Calculated properties

## CoCuAl [P21/m], (100) surface, 15.4 Å film
PBEsol+SOC results
remark: doubtful: it includes the strain energy of another functional's geometry
γ_surf: 1.9 J m⁻²

## Rh2RuZr3(10-10) surface [P-3m1], 4.0 Å thick
DFT (r2SCAN) results
γ_surf: 2.0 J m⁻²

## In2S(10-10) surface [P31m], 22.8 Å thick
BEEF-vdW results
remark: doubtful: it includes the strain energy of another functional's geometry
γ_surf: 0.2 J m⁻²

## W2Co3Pt4 [C2/m], (110) surface, 10.3 Å film
HSEsol results
remark: doubtful: it includes the strain energy of another functional's geometry
γ_surf: 3.0 J m⁻²

## InSc2Mg(110) surface [Pmmm], 10.3 Å thick
DFT-PBEsol results
γ_surf: 1.2 J m⁻²

## Zn2PdHf(110) surface [F-43m], 8.9 Å thick
SevenNet-0 (machine-learned potential) results
γ_surf: 1.1 J m⁻²

## ordered Cd0.2Hg0.8Se0.4Te0.6(100) surface [I-4m2], 9.0 Å thick
hybrid DFT (HSE06) results
remark: doubtful: it includes the strain energy of another functional's geometry
γ_surf: 0.1 J m⁻²

## NbIr [P21/m], (001) surface, 4.9 Å film
DFT (r2SCAN) results
remark: doubtful: it includes the strain energy of another functional's geometry
γ_surf: 2.1 J m⁻²

## Pt2Rh7(10-10) surface [P-31m], 8.1 Å thick
DFT-PBEsol results
γ_surf: 2.7 J m⁻²

## Cu4Ag(101) surface [P4/nmm], 10.7 Å thick
hybrid DFT (HSE06) results
remark: doubtful: it includes the strain energy of another functional's geometry
γ_surf: 1.3 J m⁻²

## quaternary Heusler SnCoRhMn(110) surface, 8.6 Å thick
hybrid DFT (HSE06) results
remark: doubtful: it includes the strain energy of another functional's geometry
γ_surf: 1.6 J m⁻²

## Ti2NbC3(10-10) surface [P-3m1], 13.3 Å thick
DFT (r2SCAN) results
γ_surf: 3.8 J m⁻²

## AlCu8(100) surface [I4/mmm], 7.6 Å thick
EAM (force field) results
γ_surf: 1.5 J m⁻²

## WTa2(001) surface [I4/mmm], 9.8 Å thick
DFT-PBEsol results
γ_surf: 3.0 J m⁻²

## Ru5Ti4Si(110) surface [P4/mmm], 8.6 Å thick
DFT-PBEsol results
γ_surf: 2.6 J m⁻²

## AlPdRhZr(100) surface [I-4m2], 4.1 Å thick
DFT (r2SCAN) results
γ_surf: 1.7 J m⁻²